Simulation summary

rSCAN run on Rb2CP2 [C2/m] finished: calculated smallest direct gap = 1.999 eV
DFT-PBEsol run on Au3AgZn2 [P4/mmm] finished: density of states within about 0.2 eV of the Fermi level = 0.260 states/eV per atom
LAK run on Ag₂Cu₃ [R3̄m] finished: volume = 16 Å³ per atom
PBEsol+DMFT run on Sc2CrN3 [I4/mmm], on the lattice of Sc2TiN3 finished: largest lasting moment of a d shell in the paramagnet = 2.860 μB, largest instantaneous moment of a d shell = 3.082 μB